DFT results

amorphous InGaZnO4 (cooled at 270 K/ps), O atom (bonded to 2 Ga and 1 Zn; 3.21 Å from the defect) at interstitial H (charge -1; as H on metal; nearest metals Zn at 1.6 Å, Zn at 1.8 Å, In at 2.7 Å, Zn at 3.2 Å and Zn at 3.6 Å) by DFT (r2SCAN) (remark: such values missed their lab check; a learned potential made the glass; the structure isn't a minimum in HSE06; usually not the lowest form at this charge) => quadrupole coupling C_Q of ¹⁷O 4.57 MHz, field-gradient asymmetry η 0.44
hydroxylated β-Ga2O3(010), with 5.8 terminal OH and 5.8 bridging OH per nm², etch step *Ga + *OH + HF(g) → *Ga-F + H2O(g) (HF turning OH into H2O), supercell cross-section 1.37 nm² by r2SCAN+rVV10 (remark: not checked against measurements) => adsorption energy before reaction (negative if bound) -0.89 eV, reaction energy (from the separated reactants to the separated products) -0.05 eV, reaction energy (from the separated reactants to the separated products, at the best site found) -0.42 eV, reaction energy (from the separated reactants to the adsorbed products, before desorption) -1.25 eV
N2H4* → 2 NH2* on F-precovered Mo(110) (7.1 F/nm²), cell cross-section 1.12 nm^2 by rev-vdW-DF2 (remark: this method missed its lab check on clean surfaces' barriers; the layer rearranges into a higher form than its reference, and a lower one may exist; any barrier to entering the layer is left out) => energy of the transition state relative to the gas-phase reactant -1.34 eV
HZO in #7, Cu substitutional on Hf (Cu_Hf), polar orthorhombic phase, Hf and Zr in alternate (001) planes, charge -2, spin 1/2, about C1 symmetry, nucleus: O with 2 Zr at 1.95 to 2.05 Å and 1 Cu at 2.21 Å, 2.21 Å from the atom with the most spin by hybrid DFT (HSE06) => isotropic ¹⁷O hyperfine coupling a 2.19 MHz, axial ¹⁷O hyperfine coupling b (A∥ = a + 2b) -0.65 MHz, net spin on the atom (in its Voronoi cell) -0.003 electrons, net p spin on the atom (in its PAW sphere) -0.001 electrons
In-Ga-Zn oxide (amorphous, 5:1:6 metal atomic ratio), O atom (bonded to 1 In, 1 Ga and 2 Zn at 1.80 to 2.15 Å), quenched structure 2, no defects by r2SCAN with semicore states (remark: such values missed their lab check; a learned potential made the glass) => quadrupole coupling C_Q of ¹⁷O 2.58 MHz
EtOH adsorbed on fluorinated monoclinic HfO2(-111), with 18.3 F per nm², coverage 0.76 per nm², intact by r2SCAN+rVV10 (remark: not checked against measurements; the surface is metastable, as it has a lower form; a bond of the surface opens) => adsorption energy (negative if bound) -1.45 eV
TiCl4 adsorbed on freestanding monolayer h-BN, coverage 0.74 × 10¹⁴ cm⁻², molecular state by RPBE-D3//r2SCAN+rVV10 (remark: not checked against measurements) => adsorption energy (negative if bound) -0.38 eV
Br/Au(100) with 8.9 Br atoms nm⁻² adsorbed on the originally clean surface, removal of one surface atom as AuBr2(g), 1.34 nm^2 surface supercell by r2SCAN+rVV10 (remark: not checked against measurements; a rebuilt layer, which a real surface needn't reach; an upper bound) => removal energy (at the easiest site found, with any ligands taken from the surface) 1.97 eV
one H atom on free-standing monolayer h-BN with a divacancy by HSE06-D3(BJ) on r2SCAN+rVV10 geometries (remark: r2SCAN+rVV10 missed the one such barrier measured; only between two bound sites, not for getting free; leaving the opening costs more; partly strain, at r2SCAN+rVV10's lattice constant) => barrier to pass through the sheet from where it lands 0.00 eV
trivalent Si center back-bonded to two Si atoms and one O atom near the Si(001)/SiO2 interface, 1.2 Å into the Si from interface 1, total charge 0, reaction: Si• + H2O → Si-OH + H by LC-ωPBE (remark: one path at one site in one model; the released atom ends up bonded, not free; an end point may not be fully relaxed; more than one step, with one saddle converged; not checked against measurements) => energy of the transition state relative to the neutral dangling bond alone and H2O in the gas 0.53 eV
gas-phase electron-impact dissociative ionization SnHI2 + e⁻ → H⁺ + SnI2 + 2e⁻ by B2GP-PLYP-D3(BJ)//ωB97X-D3(BJ) (remark: not checked against measurements) => thermochemical threshold energy at 0 K 14.63 eV
elementary step CCCHCC* → CCCCC* + H* at the Al/Co-terminated (110) surface of CoAl by rev-vdW-DF2 => C-H distance in the transition state (breaking bond) 1.61 Å, magnitude of the transition state's imaginary frequency (rigid slab) 1242 cm-1, net Bader charge on the adsorbate in the transition state -2.26 e, zero-point correction to the forward barrier -0.19 eV
monoclinic (P21/c) HfO2 with Ti on 6.25% of the cation sites, clamped to the polar phase's (001) plane at 0% biaxial strain, in its own lowest orientation, one quasi-random Hf30Ti2O64 cell by r2SCAN+rVV10 => mean Bader charge of Ti 2.35 e, mean Bader charge of Hf 2.72 e, mean Bader charge of O -1.35 e
(101) face of α-cristobalite (SiO2) bearing 4.9 NH2 groups per square nanometer, aniline adsorbed, simulation cell cross-section 1.63 nm² by transition-state theory on HSE06-D3(BJ)//r2SCAN+rVV10 (remark: not checked against measurements; the slab has a lower form; the surface is metastable, as it has a lower form) => Arrhenius activation energy of molecular desorption (250 °C) 0.66 eV, log10 of the rate constant of molecular desorption in s⁻¹ (150 °C) 9.0, log10 of the rate constant of molecular desorption in s⁻¹ (250 °C) 10.6, log10 of the rate constant of molecular desorption in s⁻¹ (350 °C) 11.6, log10 of the rate constant of molecular desorption in s⁻¹ (450 °C) 12.3
Si(CH3)2(OC(CH3)(CHC(CH3)(O)))* on Ru(0001) by optB88-vdW//rev-vdW-DF2 (remark: the same calculation in rev-vdW-DF2 missed its lab check) => formation energy (against CH4(g), H2O(g), SiH4(g) and H2(g)) 2.46 eV
an O vacancy near the interface of amorphous SiO2 on amorphous InGaZnO4, 3.3 Å into the amorphous InGaZnO4 from interface 1, at a site bonded to 1 Ga + 1 In + 2 Zn by TASK (remark: one site in one model; includes a wider rearrangement of the stack; not converged with the cell's size; a lower structure may be missing; the same calculation in HSE06 missed its lab check) => effective correlation energy U (charge +1) -0.76 eV